1. KO2Tl (R-3m), (11-20) surface, 3.4 Å slab: DFT (LDA) electron affinity 3.2 eV
2. Ca2O4Sn (Pbam), substitutional hafnium impurity at the tin site (HfSn), 1 out of 4: DFT-HSE06 lattice constant a 5.732 Å, lattice constant b 9.770 Å, lattice constant c 3.263 Å, mean distance from the doped site to its 6 nearest neighbours 2.109 Å, change in volume per atom 0.294 %
3. PtAu5 (Cmmm), (010) surface, 11.9 Å film: PET-OMat-S (machine-learned potential) surface energy 0.9 J/m²
4. CuO3Si (Pmma), substitutional magnesium impurity at the silicon site (MgSi), 1 out of 8: PBEsol+SOC (remark: not the ground state) net spin moment of the cell 5.99 μB, largest spin moment on one atom 0.598 μB, largest orbital moment on one atom, in size 0.060 μB
5. NbRu2NiAl2 (Amm2), (010) surface, 6.3 Å film: vdW-DF3-opt1 (remark: doubtful: it includes the strain energy of another functional's geometry) surface energy 2.3 J/m²
6. Bi2CaF8, (100)-oriented film, approximately 8 Å thick, indexed in the unit cell of the ordered structure: DFT-PBEsol lattice constant a 5.572 Å, lattice constant b 11.09 Å, mean distance to the nearest neighbour 2.201 Å, height between the outermost atoms 8.094 Å
7. As4SSc5 (Immm): MACE-MPA-0 (machine-learned potential) bulk modulus 85 GPa
8. Al3AuLa2Zn4 (P-4m2), substitutional tin impurity at the aluminum site (SnAl) (5-fold site), 1 out of 12: HSE12s density of states within about 0.4 eV of the Fermi level 0.388 states/eV per atom
9. BiMg5, (10-10)-oriented film, thickness ≈ 8 Å, indexed as {11-20} in the underlying hexagonal cell, In substituted for the outermost Mg: MGGAC (remark: doubtful) density of states within about 0.2 eV of the Fermi level 0.317 states/eV per atom
10. FFeO4S (C2/c), substitutional tin impurity at the iron site (SnFe), 1 out of 4: DFT-PBEsol (remark: not the ground state) net spin moment of the cell 14 μB, largest spin moment on one atom 3.858 μB
11. Al2InMgSr (Imm2): DFT-HSE06 density of states within about 0.4 eV of the Fermi level 0.241 states/eV per atom
12. H2Ta (Fm-3m), (111) surface, 5.2 Å slab: DFT (LDA) surface energy 1.5 J/m²
13. SrYAgSSe2 (Cmcm), (110) surface, 7.8 Å film: DFT-PBEsol surface energy 0.7 J/m²
14. Mg2Zn3S2Te3 (R3m): DFT-HSE06 volume 27 Å³ per atom
15. Pd5SiZn2 (Pbam), (100) surface, 8.1 Å slab: DFT-HSE06 density of states within about 0.2 eV of the Fermi level 0.297 states/eV per atom
16. Au3InSn4Sr2 (P-4m2): DFT-r2SCAN volume 26 Å³ per atom